Simulation summary

| Compound | Space group | System | Theory | Result |
|---|---|---|---|---|
| silica | Ibam | N incorporated on the O sublattice | the study of a defect (r2SCAN, against HSE06's band edges) | E_form (mid-gap Fermi level, growth conditions favoring the defect) 2.33 eV |
| trigonal tellurium | P3121 | Na at an interstitial site | the study of a defect (r2SCAN+rVV10, against HSE06's band edges) | E_form (mid-gap Fermi level, growth conditions favoring the defect) 1.20 eV; formation energy of the interstitial with the Fermi level at midgap, referenced to the pure element -0.68 eV |